Simulation summary

Crystal; Symmetry; Case; Theory; Result; expt.
Ir2P; Fm-3m; -; DFT (r2SCAN); "mass density 16.16 g/cm3; energy relative to competing phases -61 meV atom⁻¹; E_coh 6.35 eV per atom; electronic DOS g(EF) 0.25 per eV per atom"; density 16.163 g/cm³ (x-ray)
Li2MgGeSe4; Pmn21; -; r2SCAN+rVV10; "mass density 3.71 g/cm3; energy relative to competing phases 1 meV atom⁻¹; E_coh 3.53 eV per atom"; Li2MgGeSe4 (orthorhombic): density 3.686 g/cm³ (single crystal, 153 K, calculated from X-ray cell)
MnFeCo4Ge2; Amm2; no spin; DFT (r2SCAN); "mass density 9.43 g/cm3; E_coh 4.00 eV per atom; electronic DOS g(EF) 1.699 per eV per atom"; -
BaSrTi2O6; R3m; -; DFT (r2SCAN); "mass density 5.54 g/cm3; energy relative to competing phases 9 meV atom⁻¹; E_coh 6.45 eV per atom"; -
Cu3PS4; P63mc; -; r2SCAN+rVV10; "mass density 4.28 g/cm3; energy relative to competing phases 27 meV atom⁻¹; E_coh 3.88 eV per atom"; -
BaCaF4; R-3m; -; DFT (r2SCAN); "mass density 4.23 g/cm3; energy relative to competing phases 61 meV atom⁻¹; E_coh 5.43 eV per atom"; -
Ba2Pd2In; Immm; -; DFT (r2SCAN); "mass density 7.03 g/cm3; energy relative to competing phases 36 meV atom⁻¹; E_coh 3.55 eV per atom; electronic DOS g(EF) 0.58 per eV per atom"; -
CsNiAs; Pnma; -; DFT (r2SCAN); "mass density 4.81 g/cm3; energy relative to competing phases 7 meV atom⁻¹; E_coh 3.18 eV per atom; electronic DOS g(EF) 0.37 per eV per atom"; -
Cs2ICl; I4/mmm; -; r2SCAN+rVV10; "mass density 4.32 g/cm3; energy relative to competing phases 51 meV atom⁻¹; E_coh 3.10 eV per atom"; -
In2Ge3Te3O18; P-3c1; -; DFT (r2SCAN); "mass density 6.04 g/cm3; energy relative to competing phases 42 meV atom⁻¹; E_coh 4.28 eV per atom"; -
Ru2TiSi; Fm-3m; -; r2SCAN+rVV10; "mass density 8.78 g/cm3; energy relative to competing phases -141 meV atom⁻¹; E_coh 6.76 eV per atom"; -
Mg2GeS4; Fd-3m; -; DFT (r2SCAN); "mass density 3.03 g/cm3; energy relative to competing phases 109 meV atom⁻¹; E_coh 3.79 eV per atom"; -